formula & case & method & remark & vacuum-level shift ΔE$_{vac}$ from the unmodified surface, with the slab-interior potential as reference [eV] \\
\hline
initially bare amorphous Al2O3, after adsorbing 9.9 HBr per nm² & 1.11 nm² cell & RPBE//r2SCAN+rVV10 & a rebuilt layer, which a real surface needn't reach; one patch of a glass that a learned potential made & 1.74 \\
Ge(100)-(2×1), with one H on each dimer atom, after replacing 3.1 H per nm² by F & 1.28 nm² cell & r2SCAN+rVV10 & this method missed its lab check on level shifts & 1.19 \\